{"formula": "MnNbO4", "sg": "I4_1md", "expt.": "MnNbO4 (rutile, P42/mnm): density 5.02 g/cm³ (293 K, pycnometry)", "xc": "r²SCAN", "density [g/cm³]": 5.27, "cohesive energy [eV/atom]": 6.05}